Simulation summary

Within r2SCAN+rVV10, glassy InZnOx (In:Zn = 57:43) (remark: a learned potential made the glass) is found to have a density of 6.412 g/cm3, an elastic modulus of 99.312 GPa, a cation coordination number (mean) of 4.969, an average bond length of 2.099 Å and a formation energy of -1.674 eV/atom.
glassy silicon magnesium oxynitride (Si₀.₈₁Mg₀.₁₉O₁.₃₆₂N₀.₂₉₉) was studied in HSE06 (remark: a learned potential made the glass), where its computed electronic gap counting tail states equals 4.857 eV.